At the r²SCAN+rVV10 level, tetragonal HgBiSb (space group #107) shows an imaginary part of the interband dielectric function at 3 eV of 5.3 and an imaginary part of the interband dielectric function at 5 eV of 2.8.